- AlTi (space group P4/mmm, no. 123), L1₀, under negative hydrostatic pressure: RPBE mean stress σm in hydrostatic tension at 12% mean normal strain 18.3 GPa, mean stress σm in hydrostatic tension at 14% mean normal strain 18.8 GPa, mean stress σm in hydrostatic tension at 16% mean normal strain 19.0 GPa, mean stress σm in hydrostatic tension at 18% mean normal strain 18.9 GPa, mean stress σm in hydrostatic tension at 20% mean normal strain 18.5 GPa